tetragonal BaGaAlSe₄ (P4/nbm), -0.75% (001) biaxial strain; rVV10; average volume per atom 29.2 Å³/atom
rhombohedral B₅P₃Sb₂ (R3m), +3% (0001) biaxial strain; PBEsol; lowest ω_opt(Γ) (< 0 if imaginary) 79.68 cm⁻¹
orthorhombic Ga₂SSe₂ (Imm2); PBEsol; Hill shear modulus 21.25 GPa; Young's modulus E in the Hill approximation 52.33 GPa; νH 0.232; longitudinal sound speed in the polycrystalline material 3.613 km/s; polycrystalline transverse sound velocity 2.135 km/s
rhombohedral ordered MgS₀.₇₅Te₀.₂₅ (R3m); HSE06; calculated electronic band gap 2.10 eV
rhombohedral CaZn₃V₂O₈ (R3̄m); PBEsol; bulk modulus 157 GPa
VAu (Pmma); PBEsol; electron-phonon resistivity at 300 K 32.8 μΩ cm
tetragonal Cs₂PdCl₄ (P4/mmm); LAK (remark: doubtful); effective mass of electrons 1.54 mₑ
triclinic MgGa₂Se₃Te (P1), under uniaxial strain of +1.5% in the [010] direction, other dimensions fixed; DD-RSH-CAM; calculated minimum direct band gap 2.886 eV